Calculated properties

Calculations on the (10-10) facet of ScRh4Ga3 (space group R-3m, No. 166) (6.2-Å-thick slab) with hybrid DFT (HSE06) yield a theoretical band gap of 0.00 eV.